Compound  Space group  System  Functional  Remark  Result
cubic NiSi2  Fm-3m, no. 225  biaxially strained by +1.5% in the (001) plane  GFN1-xTB (tight binding)  -  total energy per atom referenced to zero strain -0.223 meV per atom; direction-averaged in-plane stress σip (positive for tension) 0.150 GPa
rhombohedral LaCsNF  R3m, no. 160  under uniaxial strain of +3% in the [11-20] direction  DFT-PBE  -  cell volume per atom 23.4 Å³/atom
orthorhombic AlCuSiO4  I212121, no. 24  P = 3 GPa  rigid-ion Morse (force field)  -  cell volume per atom 9.6 Å³/atom
hexagonal W2TaN3  P-6m2, no. 187  biaxially strained by -1% in the (0001) plane  PET-OMAD-S (machine-learned potential)  -  total energy per atom referenced to zero strain 3.558 meV per atom; direction-averaged in-plane stress σip (positive for tension) -5.651 GPa
orthorhombic RuSnSe4  Cmmm, no. 65  -  MACE-MPA-0 (machine-learned potential)  -  cell volume per atom 25.6 Å³/atom
rhombohedral PbB2SnO6  R-3, no. 148  -  PW91  -  E_f -2.08 eV/atom
orthorhombic ordered BaZr0.5Ti0.5O3  Pmm2, no. 25  P = 4 GPa  DFT-PBEsol  doubtful  hole conductivity effective mass (directional harmonic mean) 1.196 m_0
orthorhombic ordered Sn0.5Ge0.5  Imm2, no. 44  ε_biax = +1% in the (001) plane, all other strains zero  DFT-PBE  -  avg. NN distance rNN 2.614 Å; shortest Sn nearest-neighbour distance 2.705 Å; longest Sn–X distance (X = first-shell neighbor) 2.884 Å
CuTe  P63/mmc  -  revPBE  -  electronic density of states near the Fermi level (within about 0.4 eV) 0.406 states/eV per atom
HfWTe4  P2/m  -  DFT-PBE  -  electronic density of states near the Fermi level (within about 0.2 eV) 0.612 states/eV per atom
tetragonal ordered PbZr0.5Ti0.5O3  P4mm, no. 99  biaxially strained by +0.8% in the (001) plane  PET-OMAD-S+D3(BJ) (machine-learned potential)  -  total energy per atom referenced to zero strain 1.076 meV per atom; direction-averaged in-plane stress σip (positive for tension) 1.673 GPa
SnBiSbTe4  -  sheet  DFT-PBEsol  -  lattice parameter along the a axis 4.330 Å; avg. NN distance rNN 3.059 Å; thickness t measured between outermost atomic centres 11.10 Å; shortest Bi nearest-neighbour distance 3.035 Å; longest Bi–X distance (X = first-shell neighbor) 3.237 Å